GGA-PBEsol predicts that GeSi5N8 (Pm) (+1.12% shear strain between [001] and [010]) has an electron effective mass of 0.50 m0.
GGA-PBEsol gives a 2D slab of Bi3 Sb1 Te6 (+3% in-plane biaxial strain) an electron effective mass of 0.08 m0.
PBE+D3(BJ) predicts that Al1 In1 S3 (Cm) (-3% axial strain along [010] at fixed cross-section) has an electron effective mass of 0.38 m0.
GGA-PBEsol predicts that Ga1 In1 N6 Sc4 (C2/m) has an electron effective mass of 0.40 m0.
GGA-PBEsol gives Bi1 N4 Nb1 Zn2 (Pm) an electron effective mass of 0.61 m0.
GLLB-SC gives Cd2 Mg1 Se4 Zn1 (I-4) an electron effective mass of 0.15 m0.
GGA-PBE predicts that Ge1 O6 Si1 Zr1 (P2) has an electron effective mass of 0.85 m0.
GLLB-SC gives MgCd5S6 (P31m) (+2% uniaxial strain along [0001]) an electron effective mass of 0.20 m0.